First-principles data

B3LYP-D4/C-PCM gives the aqueous cleavage of the Ge-Si bond of GeH(GeH3)(SiH3)-SiH3 (a cluster model of SiGe) by HF (3 further explicit waters, etchant at 1 mol/L, direct path with no adduct) (remark: this method missed its lab check; ωB97M-V's barriers for Ge and SiGe are far above those from measured etch rates) a Gibbs energy change at 25 °C on going from the structure at the foot of the ωB97M-V barrier to the one at its top of 186.8 kJ/mol.